DFT results

When valentinite (Sb₂O₃) is calculated with r2SCAN, the 5s orbital population per Sb atom (occupied states) is 1.5, the band center ε_5s − E_VBM of occupied Sb states is -6.44 eV, the 5p orbital population per Sb atom (occupied states) is 1.6, the band center ε_5p − E_VBM of occupied Sb states is -3.76 eV, the 2p orbital population per O atom (occupied states) is 5.0 and the band center ε_2p − E_VBM of occupied O states is -3.49 eV.